First-principles data

crystal & space group & method & directional harmonic mean hole mass ⟨1/m$_{h}$*⟩⁻¹ [m_0] \\
\hline
monoclinic CO$_{6}$Si$_{2}$ & C2 & DFT (LDA) & 2.736 \\